With r²SCAN, we obtain for SrLu2O4 (space group No. 63) an incompressibility of 139 GPa.
Calculations on Sr2AgAuO4 (space group No. 12) with r²SCAN yield an incompressibility of 93 GPa.
Calculations on Y2Pt3Al5 (space group No. 36) with r²SCAN yield an incompressibility of 123 GPa.
Calculations on Ni3Ga4 (space group No. 230) with r²SCAN yield an incompressibility of 155 GPa.
With r²SCAN+rVV10, we obtain for BaAgScTe3 (space group No. 63) an incompressibility of 43 GPa.
With r²SCAN, we obtain for Ir3Te2Se6 (space group R-3) an incompressibility of 85 GPa.
With r²SCAN, we obtain for LaPdCuZn (space group No. 160) an incompressibility of 80 GPa.
With r²SCAN, we obtain for In6TeO12 (space group No. 148) an incompressibility of 171 GPa.
Calculations on Ta3MnFe8 (space group No. 160) with r²SCAN yield an incompressibility of 188 GPa.
Calculations on SrCuAlS3 (space group P21/m) with r²SCAN yield an incompressibility of 66 GPa.
With r²SCAN, we obtain for La2AgZn3Ga4 (space group No. 115) an incompressibility of 80 GPa.
With r²SCAN, we obtain for Ag6Zn5Ga (space group No. 65) an incompressibility of 105 GPa.
With r²SCAN, we obtain for Ag2MoO4 (space group Fd-3m) an incompressibility of 84 GPa.
Calculations on Zr5Mn4Rh (space group No. 123) with r²SCAN yield an incompressibility of 91 GPa.
Calculations on Fe3Cu (space group No. 65) with r²SCAN yield an incompressibility of 171 GPa.
With r²SCAN, we obtain for SbO(AsO4) (space group No. 15) an incompressibility of 85 GPa.
With r²SCAN+rVV10, we obtain for BaSb2S4 (space group No. 63) an incompressibility of 61 GPa.
With r²SCAN, we obtain for Sr2ScPd4Ge3 (space group No. 115) an incompressibility of 90 GPa.
Calculations on SrMg3Al2 (space group No. 12) with r²SCAN yield an incompressibility of 39 GPa.
Calculations on Fe3Rh4Ga (space group No. 123) with r²SCAN yield an incompressibility of 215 GPa.
With r²SCAN+rVV10, we obtain for KLiThS3 (space group No. 63) an incompressibility of 34 GPa.
With r²SCAN, we obtain for ScAgGe2 (space group No. 123) an incompressibility of 92 GPa.
With r²SCAN, we obtain for Cu6AuGa (space group No. 187) an incompressibility of 155 GPa.
With r²SCAN, we obtain for Y2Ni3RuAs4 (space group No. 115) an incompressibility of 141 GPa.
Calculations on TbPtGe2 (space group No. 71) with r²SCAN yield an incompressibility of 124 GPa.
With r²SCAN, we obtain for Nd2Cu(SO4)2(TeO3)2 (space group No. 2) an incompressibility of 52 GPa.
With r²SCAN, we obtain for Gd3Cu4Sn4 (space group No. 71) an incompressibility of 87 GPa.
With r²SCAN+U, we obtain for LiVO(PO4) (space group P-1) an incompressibility of 91 GPa.
Calculations on La3Sc2Zn3 (space group Immm) with r²SCAN yield an incompressibility of 49 GPa.
With r²SCAN, we obtain for ScHf2TiP4 (space group No. 10) an incompressibility of 123 GPa.
With r²SCAN, we obtain for CuMnFeS4 (space group No. 91) an incompressibility of 87 GPa.
With r²SCAN, we obtain for TiMnRhGa (space group No. 119) an incompressibility of 154 GPa.